Simulation summary

We ran r2SCAN meta-GGA on orthorhombic Pt2RhGe [No. 69] and found that its ρ(300 K) is 59.4 μΩ·cm.
When L12 MgAg3 is calculated with r2SCAN meta-GGA, the ρ(300 K) is 3.0 μΩ·cm.
We ran r2SCAN meta-GGA on hexagonal ZrAuCd [No. 194] and found that its ρ(300 K) is 32.1 μΩ·cm.
We ran r2SCAN meta-GGA on orthorhombic Pr2Ni3Ge5 [No. 72] and found that its ρ(300 K) is 30.9 μΩ·cm.